DFT results

crystal  symmetry  functional  result
CuCrSbO6  P4_2nm, tetragonal  r²SCAN+U  energy above the convex hull 55 meV per atom; crystal density 6.01 g/cm^3; formation enthalpy with spin-orbit coupling -1.475 eV atom⁻¹
ZrCu3Zn  P2_1/m, monoclinic  DFT (r2SCAN)  ω_p 3.80 eV; rms Fermi velocity ⟨v_F²⟩^(1/2) 4.21 ×10⁵ m/s; ρ_0λ product 15.5 ×10⁻¹⁶ Ω m²; minimum unscreened plasma frequency 2.84 eV; ω_p,max 4.55 eV; ρ_0λ along the best axis 11.3 ×10⁻¹⁶ Ω m²